{"compound": "low-density amorphous structure of InGaZnO₄ at 5.24 grams per cubic centimetre", "system": "In atom (bonded to 6 O; 3.98 Å from the defect) at an O vacancy holding two H (charge 0; as two H on metals; the missing O was bonded to 1 In, 1 Ga and 1 Zn; nearest metals Ga at 1.7 Å, Zn at 1.8 Å, In at 2.7 Å, Zn at 2.8 Å and In at 3.5 Å)", "method": "LAK on r2SCAN geometries", "remark": "such values missed their lab check, which had only other elements; a learned potential made the glass", "¹¹⁵In quadrupole coupling C_Q (eQV_zz/h) [MHz]": -149}
{"compound": "amorphous In-Ga-Zn oxide (In:Ga:Zn = 10:1:1)", "system": "In atom (bonded to 5 O; 3.43 Å from the defect) at interstitial H (charge +1; as a hydroxyl; nearest metals In at 2.6 Å, In at 2.7 Å, In at 2.8 Å, Ga at 3.0 Å and In at 3.2 Å)", "method": "r2SCAN", "remark": "such values missed their lab check, which had only other elements; a learned potential made the glass; the sign means little, as η is near 1", "¹¹⁵In quadrupole coupling C_Q (eQV_zz/h) [MHz]": -190, "electric-field-gradient (EFG) asymmetry η": 0.97}